Simulation summary

r²SCAN with HSE06 band edges predicts that Be on B's site in Pr2MoB2O9 in P-1 (site 2i at 0.24 0.75 0.84) has a zero-phonon transition energy for electron capture by the q = 0 defect of 3.48 eV, a lattice relaxation energy for electron capture by the 0 charge state of 1.54 eV, a mean phonon energy of the q → q − 1 electron-capture transition with q = 0 of 64 meV, a lower bound to the Huang-Rhys S factor for electron capture at a centre in charge state 0 of 24.2, a classical activation energy for non-radiative electron capture by a centre of charge 0 of 0.61 eV and a photoluminescence peak energy for radiative recombination of a conduction-band electron with the defect in charge state 0 of 1.93 eV.